{"formula": "cubic LiZrIrSi (lithium zirconium iridium silicide)", "sg": "F-43m", "xc": "TPSS", "me* [m₀]": 0.45}
{"formula": "monoclinic InAl₅P₂Sb₄", "sg": "Cm", "xc": "mBJ", "me* [m₀]": 0.20}
{"formula": "triclinic C₆H₈B₂O₄", "sg": "P-1", "xc": "r2SCAN+D4", "me* [m₀]": 1.74}
{"formula": "monoclinic CH₃Cl", "sg": "P2₁/c", "xc": "HSE06+D3(BJ)", "me* [m₀]": 2.08}